DFT results

Ta6Fe5Ru (space group Cmmm, orthorhombic) | r²SCAN | mean Bader basin volume (Ta) 14.5 Å³ | mean Bader basin volume (Fe) 13.9 Å³ | mean Bader basin volume (Ru) 18.7 Å³
Ca3Y3Si4 (space group Amm2, orthorhombic) | r²SCAN | mean Bader basin volume (Ca) 15.2 Å³ | mean Bader basin volume (Y) 20.5 Å³ | mean Bader basin volume (Si) 33.2 Å³
Fe3Al (space group I4/mmm, tetragonal) | r²SCAN | mean Bader basin volume (Fe) 13.7 Å³ | mean Bader basin volume (Al) 7.5 Å³
Ba6H8S (space group R-3, rhombohedral) | r²SCAN | mean Bader basin volume (Ba) 31.4 Å³ | mean Bader basin volume (H) 16.7 Å³ | mean Bader basin volume (S) 35.6 Å³